Calculations on BaSrZn2Ge2 (P-3m1) with DFT-r2SCAN yield a nearest neighbours (Zn–Ge) of 2.53 Å, a nearest neighbours (Sr–Zn) of 3.36 Å and a nearest neighbours (Ba–Ge) of 3.52 Å.
With DFT-r2SCAN, we obtain for Mg5CuAg4 (P4/mmm) a nearest neighbours (Mg–Cu) of 2.75 Å and a nearest neighbours (Mg–Ag) of 2.84 Å.
Calculations on CrNi2Pt8 (C2/m) with DFT-r2SCAN yield a nearest neighbours (Ni–Pt) of 2.61 Å and a nearest neighbours (Cr–Pt) of 2.69 Å.
Calculations on La2Pd2Au (P4/mbm) with DFT-r2SCAN yield a nearest neighbours (Pd–Pd) of 2.78 Å, a nearest neighbours (La–Pd) of 2.90 Å and a nearest neighbours (Pd–Au) of 3.07 Å.
Calculations on WMo2 (Cmcm) with DFT-r2SCAN yield a nearest neighbours (W–Mo) of 2.73 Å.
Calculations on ScZr2Cu2 (P4/mbm) with DFT-r2SCAN yield a nearest neighbours (Cu–Cu) of 2.58 Å, a nearest neighbours (Zr–Cu) of 2.75 Å and a nearest neighbours (Sc–Cu) of 2.96 Å.
With DFT-r2SCAN, we obtain for CaPd2Au (R-3m) a nearest neighbours (Pd–Pd) of 2.69 Å, a nearest neighbours (Pd–Au) of 2.71 Å, a nearest neighbours (Ca–Pd) of 3.08 Å and a nearest neighbours (Ca–Au) of 3.14 Å.
Calculations on YAgS2 (Pnma) with DFT-r2SCAN yield a nearest neighbours (Ag–S) of 2.51 Å and a nearest neighbours (Y–S) of 2.76 Å.
Calculations on Ag3SeS (P-1) with DFT-r2SCAN yield a nearest neighbours (Ag–S) of 2.39 Å and a nearest neighbours (Ag–Se) of 2.49 Å.
With DFT-r2SCAN, we obtain for Cd2GeO4 (Fddd) a nearest neighbours (Ge–O) of 1.76 Å and a nearest neighbours (Cd–O) of 2.20 Å.
With r²SCAN+rVV10, we obtain for C10H8N6Se2Zn (Cmce) a nearest neighbours (C–H) of 1.08 Å, a nearest neighbours (C–N) of 1.18 Å, a nearest neighbours (C–Se) of 1.76 Å and a nearest neighbours (Zn–N) of 2.02 Å.
Calculations on Pb5GeSe6 (C2/m) with r²SCAN+rVV10 yield a nearest neighbours (Ge–Se) of 2.88 Å and a nearest neighbours (Pb–Se) of 3.01 Å.
With DFT-r2SCAN, we obtain for Cu2ZnTeO6 (C2/c) a nearest neighbours (Cu–O) of 1.89 Å, a nearest neighbours (Te–O) of 1.91 Å and a nearest neighbours (Zn–O) of 1.93 Å.
Calculations on Co3F8·2H2O (P-1) with r²SCAN+U yield a nearest neighbours (O–H) of 0.97 Å, a nearest neighbours (H–F) of 1.72 Å, a nearest neighbours (Co–F) of 1.86 Å and a nearest neighbours (Co–O) of 2.02 Å.
Calculations on AuSnAs (C2) with r²SCAN+rVV10 yield a nearest neighbours (As–As) of 2.46 Å, a nearest neighbours (Au–As) of 2.52 Å and a nearest neighbours (Sn–As) of 2.65 Å.
With r²SCAN+U, we obtain for K2MgCrF6 (I4/mmm) a nearest neighbours (Mg–F) of 1.96 Å, a nearest neighbours (Cr–F) of 1.99 Å and a nearest neighbours (K–F) of 2.82 Å.